{"formula": "tetragonal GaMn₂", "sg": "I4/mmm", "xc": "r²SCAN", "magnetic moment [μB/atom]": 0.00, "measured": "GaMn2 (D022, I4/mmm): saturation moment per atom 0.47 μB"}
{"formula": "monoclinic CaP₄", "sg": "P2₁/c", "xc": "r²SCAN", "magnetic moment [μB/atom]": 0.00}